DFT results

Sr3BaO3 (space group No. 160) / HSE06 / cell volume per atom: 27.7 Å^3/atom
AgCNSe (space group Pnnm), +2.4% biaxial strain in the (010) plane, other dimensions held / HSE06 / computed lowest direct bandgap: 3.049 eV
Hf2TiRu (space group P4/mmm) / r2SCAN / bulk modulus B: 144 GPa
Xe (xenon) (space group No. 229) / SCAN+rVV10 / E − E_hcp: 10.04 meV/atom
C2H12Ga2N2 (space group No. 14), at 0.5 GPa / r2SCAN+D4 (remark: doubtful) / m_h* (harmonic average over directions): 2.160 m_e
Y2PN2 (space group No. 139) / PBEsol / formation energy: -0.74 eV per atom
PbAt2 (space group No. 186) / rev-vdW-DF2 / computed bandgap: 1.46 eV
CdSc4P4Se (space group R3m) / PET-MAD-S 1.6 (machine-learned potential) / C44: 12.51 GPa / Hill-averaged Poisson ratio: 0.407 / polycrystalline longitudinal sound velocity: 5.170 km s⁻¹ / polycrystalline transverse sound velocity: 2.046 km s⁻¹ / Debye temperature (elastic): 231.7 K
C4Cl4S3 (space group No. 2) / r2SCAN+rVV10 / electron band mass: 2.03 m_e
Ru2P2SeS (space group P-1), P-1 order with 57% unlike pairs / revTPSS (remark: doubtful: it includes the strain energy of another functional's geometry) / energy relative to the P-1 ordering with 36% unlike pairs: 4.540 meV/atom
AlAg6Co (space group No. 123), under biaxial strain of +0.75% in the (001) plane / PBEsol+DMFT / computed bandgap: 0.00 eV
Sc3AsS3 (space group No. 11) / HISS+SOC / cell volume per atom: 20.4 Å^3/atom
Rb2MoOCl5 (space group I4mm) / r2SCAN (remark: doubtful) / electron band mass: 2.04 m_e
In2Pt3 (space group No. 194), uniaxially strained by -3% along [1-100] / PET-OMat-S (machine-learned potential) / strain-induced change in total energy: 10.08 meV/atom / tension-positive uniaxial stress: -5.596 GPa
CaLaAuCd (space group F-43m) / r2SCAN / bulk modulus B: 54 GPa
YGaSe3 (space group Pnma) / HSE06 / computed bandgap: 1.41 eV